DFT results

| Crystal | System | Method | Remark | d_min(O_ads-Al_surf) [angstrom] | d_min(C_ads-O_surf) [angstrom] | Maximum adsorption-induced C–O bond length change [angstrom] | Maximum adsorption-induced O–H bond length change [angstrom] | Maximum adsorption-induced C–C bond length change [angstrom] |
|---|---|---|---|---|---|---|---|---|
| acetic acid adsorbed on bare α-Al2O3(1-102) | coverage 0.82 per nm², intact | r²SCAN+rVV10 | at best metastable, as a reacted form is lower in r2SCAN+rVV10 | 1.85 | 1.51 | 0.196 | 0.007 | 0.006 |